Crystal	Space group	System	Functional	Calculated band gap [eV]
In2GaAlN4	Cm	+1.5% uniaxial strain along [100]	HSE06@PBE	1.7
W3ZrS4Se4	P-6m2	-2.4% biaxial strain in the (0001) plane	PBE+D3(BJ)	0.0